r²SCAN+rVV10 gives a surface Cu atom (bonded to 9 Cu, and to N of the adsorbate; 0.1 Å above the adsorbate-free surface's top heavy atom) beside reacted N2O (split into N2 (on Cu) and O (on Cu)) on bare Cu(111) (coverage 1.14 per nm²) (remark: other products may be lower) a Cu-Cu bond length (min) of 2.50 Å, a maximum Cu–Cu bond length of 2.59 Å and an interatomic distance of the Cu-N bond (substrate to adsorbate) of 2.00 Å.